[r²SCAN on r²SCAN+rVV10 geometries] α-cristobalite SiO2(101) surface with 4.9 single silanol groups per nm², adsorbed product of the step O-MoCl4* + MeOH → O-MoCl3(OMe)* + HCl (earlier: MoCl5 binds at O-H and loses Cl as HCl), surface coverage 0.61 nm⁻² (remark: the product may have lower forms): change in vacuum level on adsorption (after minus before) = 0.00 eV